Calculated properties

1. PbCaLi4P2H2 [No. 38], (1,1) superlattice: PBEsol N(E) within ~0.4 eV of E_F 0.104 states/eV per atom